* hexagonal strontium aluminate (SrAl$_2$O$_4$) (P6$_3$, No. 173), carbon interstitial: r2SCAN C binding energy (one added atom) -5.35 eV, lattice volume expansion due to a single carbon interstitial 9.6 Å3, change in total magnetic moment of the cell on adding one C atom 0.00 Bohr magnetons
* orthorhombic GeS (Pnma), Au on Ge's site: the study of a defect (r2SCAN+rVV10, against HSE06's band edges) mid-gap defect formation energy in the most favourable chemical-potential limit 0.85 eV